DFT results

formula, space group, case, functional, remark, result
trigonal ordered AlP0.75As0.25(11-20), "P3m1, no. 156", 3.9 Å thick layer, DFT (r2SCAN), -, VBM depth below vacuum 6.13 eV
Nb2PtGa3, P63/mmc, "(10-10) surface, 8.9 Å film", DFT (r2SCAN), -, surface energy 1.73 J m-2
monoclinic Ti4CN3(110), "P2/c, no. 13", 7.6 Å thick layer, DFT (r2SCAN), -, density of states within about 0.2 eV of the Fermi energy 0.268 states/eV per atom
ZrMoSi, Pnma, "(010) surface, 5.2 Å film", mBEEF, -, density of states within about 0.2 eV of the Fermi energy 0.924 states/eV per atom
tetragonal cadmium silicon phosphide (CdSiP2), "I-42d, no. 122", "Cu_{Cd} defect, on 1 of 8 sublattice sites", DFT-LDA, doubtful: it includes the strain energy of another functional's geometry, substitution energy 0.71 eV
monoclinic Sn3GeSi2, "Cm, no. 8", "V_{Sn}× defect (site 3 of 6), vs. pure elements, 36 atoms/cell", LAK, doubtful: it includes the strain energy of another functional's geometry, E_f 1.73 eV
tetragonal W2MoGe2Si4, "I4mm, no. 107", "W_{Mo}× defect, vs. pure elements, 36 atoms/cell", r2SCAN+SOC, doubtful: it includes the strain energy of another functional's geometry, E_f 0.63 eV
tetragonal PuPt2Si2(100), "P4/nmm, no. 129", 8.4 Å thick layer, DFT-LDA, not the ground state, work function Φ 4.51 eV
monoclinic Rb2MgIBr3, "C2/m, no. 12", -, evGW0@r2SCAN, -, calculated band gap 5.94 eV
monoclinic Ti2TaCrN3, "C2/m, no. 12", -, hybrid DFT (HSE06), -, magnetic moment 0.14 Bohr magnetons per atom
monoclinic CrHfCN, "Cm, no. 8", "V_{N}× defect, vs. pure elements, 32 atoms/cell", MACE-MPA-0 (machine-learned potential), -, E_f 1.82 eV
orthorhombic MgV5Ru6(001), "Immm, no. 71", 12.6 Å thick layer, r2SCAN+rVV10, doubtful: it includes the strain energy of another functional's geometry, surface energy 3.17 J m-2
monoclinic Sc4SbTeS3, "Cm, no. 8", -, PET-OMat-S (machine-learned potential), -, atomic volume 23.0 Å³ per atom
SrAg2GeS4, Pmn21, "(010) surface, 13.0 Å film", DFT (PBEsol), -, VBM depth below vacuum 5.73 eV
rhombohedral ordered Ga0.875Al0.125As0.875Sb0.125, "R3m, no. 160", "Ga_{As}× defect (site 5 of 7), calculated in a cell of 48 atoms", r2SCAN+rVV10, "doubtful: the moment doesn't fit the electron count, so bands are partly filled on this k-mesh", cell spin magnetic moment 0.750 μB; largest single-site spin moment (m_max) 0.090 μB
CsO, Cmce, -, hybrid DFT (HSE06), -, a 7.553 Å; unit-cell edge length b 7.765 Å; c-axis length 7.233 Å
hcp barium metal(0001), "P6_3/mmc, no. 194", 14.2 Å thick layer, r2SCAN+D3(BJ), -, density of states within about 0.2 eV of the Fermi energy 1.770 states/eV per atom
BaAg3Sb2, C2/m, -, r2SCAN+SOC, doubtful: it includes the strain energy of another functional's geometry, formation energy from the elements -0.46 eV atom⁻¹
triclinic ordered Sn2SbTe2.5Se1.5, "P1, no. 1", -, DFT (r2SCAN), -, atomic volume 32.5 Å³ per atom
BaRh2Sb, R-3m, "(11-20) surface, 9.0 Å film", r2SCAN+rVV10+SOC, -, density of states within about 0.2 eV of the Fermi energy 0.457 states/eV per atom
tetragonal Ti3Sb, "I4/mcm, no. 140", -, MS-PBEl, -, density of states within about 0.4 eV of the Fermi energy 1.002 states/eV per atom
monoclinic ordered Hg0.2Zn0.8S0.4Te0.6, "Cm, no. 8", "S_{Te}× defect (next to 1 Hg and 3 Zn), vs. pure elements, 30 atoms/cell", DFT (r2SCAN), -, E_f -0.56 eV
orthorhombic BTO (BaTiO3), "Amm2, no. 38", "As_{Ti} defect, on 1 of 6 sublattice sites", vdW-DF-C09, doubtful: it includes the strain energy of another functional's geometry, substitution energy 7.65 eV
rhombohedral Y8Pt3PSe4, "R-3m, no. 166", "V_{Y}× defect (next to 1 P, 2 Pt and 3 Se), calculated in a cell of 32 atoms", r2SCAN+SOC, -, density of states within about 0.4 eV of the Fermi energy 0.515 states/eV per atom